Simulation summary

## Cu2InGaS4 [I-4, No. 82]
the study of doping limits (r²SCAN, against HSE06's band edges) results
p-type doping limit above the valence-band top: -0.18 eV
n-type doping limit below the conduction-band bottom: 0.20 eV